First-principles data

Task: estimate the MEAM (force field) result for the (100) surface of orthorhombic V2Ni3 (Cmcm) (19.0 Å thick film).
Answer: γ_surf 2.37 J m-2

Q: What does vdW-DF give for the (11-20) surface of hexagonal Na2TaVSe4 (P-6m2) (8.6 Å thick film) (remark: doubtful: it includes the strain energy of another functional's geometry)?
A: The γ_surf is 0.59 J m-2.

Q: What does r2SCAN give for the (11-20) surface of hexagonal HfTaB4 (P6/mmm) (9.3 Å thick film)?
A: The γ_surf is 2.78 J m-2.

Task: estimate the SevenNet-l3i5 (machine-learned potential) result for the (010) surface of monoclinic Ba3Zn2P4 (C2/m) (8.6 Å thick film).
Answer: γ_surf 0.46 J m-2

Q: What does PET-OMat-S (machine-learned potential) give for the (10-11) surface of hexagonal HfNi6Ge6 (P6/mmm) (7.6 Å thick film)?
A: The γ_surf is 1.12 J m-2.

Task: estimate the PBEsol result for the (10-10) surface of YbZnPb (P63mc) (4.1 Å film).
Answer: γ_surf 0.99 J m-2

Task: estimate the HSE03+SOC result for the (010) surface of Cs2NaVO4 (P21/m) (9.2 Å film) (remark: doubtful: it includes the strain energy of another functional's geometry).
Answer: γ_surf 0.33 J m-2

Q: What does PET-OMAD-S (machine-learned potential) give for the (010) surface of orthorhombic NbW (Amm2) (9.6 Å thick film)?
A: The γ_surf is 3.28 J m-2.

Task: estimate the LDA result for the (001) surface of monoclinic ScSbO4 (P2_1/c) (10.5 Å thick film) (remark: doubtful: it includes the strain energy of another functional's geometry).
Answer: γ_surf 1.64 J m-2

Q: What does r2SCAN give for the (10-10) surface of rhombohedral CaCu2Al (R-3m) (12.1 Å thick film)?
A: The γ_surf is 1.41 J m-2.

Q: What does BEEF-vdW give for the (100) surface of tetragonal Ta8Sn (I4/mmm) (19.6 Å thick film) (remark: doubtful: it includes the strain energy of another functional's geometry)?
A: The γ_surf is 3.01 J m-2.

Task: estimate the PBEsol+D3(BJ) result for the (100) surface of tetragonal BaHgAsF (P4/nmm) (6.7 Å thick film).
Answer: γ_surf 1.10 J m-2

Q: What does r2SCAN give for the (100) surface of orthorhombic TaAlB (Cmcm) (9.9 Å thick film)?
A: The γ_surf is 3.04 J m-2.

Task: estimate the MS-B86bl result for the (110) surface of tetragonal Hf4Mn (I4/m) (10.9 Å thick film).
Answer: γ_surf 1.66 J m-2

Q: What does HSE06 give for the (110) surface of tetragonal ScHfIr2 (P4/mmm) (4.4 Å thick film) (remark: doubtful: it includes the strain energy of another functional's geometry)?
A: The γ_surf is 1.94 J m-2.

Task: estimate the r2SCAN result for the (010) surface of monoclinic RuSbAs (P2_1/c) (9.6 Å thick film).
Answer: γ_surf 1.27 J m-2

Task: estimate the PBEsol result for the (100) surface of tetragonal TaMo2B2 (P4/mbm) (6.1 Å thick film).
Answer: γ_surf 3.31 J m-2

Q: What does HSE06 give for the (110) surface of tetragonal Mn4Co3Ni (P4/mmm) (6.0 Å thick film) (remark: doubtful: it includes the strain energy of another functional's geometry)?
A: The γ_surf is 1.37 J m-2.

Task: estimate the rev-vdW-DF2 result for the (100) surface of monoclinic Ba2Cu4Zn5 (C2/m) (5.1 Å thick film) (remark: doubtful: it includes the strain energy of another functional's geometry).
Answer: γ_surf 0.76 J m-2

Q: What does HSE06 give for the (010) surface of monoclinic tribarium tungstate (C2/m) (12.1 Å thick film)?
A: The γ_surf is 0.62 J m-2.

Q: What does PET-OMat-S (machine-learned potential) give for the (110) surface of tetragonal Ti2Mo2Rh (I4/mmm) (8.8 Å thick film)?
A: The γ_surf is 2.30 J m-2.

Task: estimate the HSE03 result for the (110) surface of tetragonal FePt4Zn (P4/mmm) (5.8 Å thick film) (remark: doubtful: it includes the strain energy of another functional's geometry).
Answer: γ_surf 1.92 J m-2

Task: estimate the MS-PBEl result for the (010) surface of monoclinic MoSi3C4 (Cm) (7.7 Å thick film) (remark: doubtful: it includes the strain energy of another functional's geometry).
Answer: γ_surf 2.09 J m-2

Q: What does r²SCAN+rVV10 give for the (10-11) surface of rhombohedral Co2PdNi2 (R-3m) (4.4 Å thick film) (remark: doubtful: it includes the strain energy of another functional's geometry)?
A: The γ_surf is 2.47 J m-2.

Q: What does HSE06 give for the (10-10) surface of La3Pd2CuIn3 (P-62m) (6.6 Å film) (remark: doubtful: it includes the strain energy of another functional's geometry)?
A: The γ_surf is 1.10 J m-2.

Task: estimate the HSE06 result for the (11-20) surface of rhombohedral Ti2RhC (R-3m) (7.4 Å thick film) (remark: doubtful: it includes the strain energy of another functional's geometry).
Answer: γ_surf 2.48 J m-2

Task: estimate the PBEsol result for the (100) surface of orthorhombic NbW2 (Cmmm) (9.5 Å thick film).
Answer: γ_surf 3.91 J m-2

Task: estimate the HSE06 result for the (110) surface of MgScNi (P4/mmm) (6.7 Å film) (remark: doubtful: it includes the strain energy of another functional's geometry).
Answer: γ_surf 1.18 J m-2

Task: estimate the PBEsol result for the (010) surface of monoclinic AgBi2S3F (P2_1/m) (7.9 Å thick film).
Answer: γ_surf 0.39 J m-2

Task: estimate the r2SCAN result for the (100) surface of tetragonal AgCuAl2Se4 (I-42m) (11.2 Å thick film).
Answer: γ_surf 0.97 J m-2

Q: What does HSE06 give for the (010) surface of La6Ru2Zn (C2/m) (7.8 Å film) (remark: doubtful: it includes the strain energy of another functional's geometry)?
A: The γ_surf is 0.74 J m-2.

Q: What does WC give for the (100) surface of Pd3Ag8 (C2/m) (8.6 Å film) (remark: doubtful: it includes the strain energy of another functional's geometry)?
A: The γ_surf is 1.36 J m-2.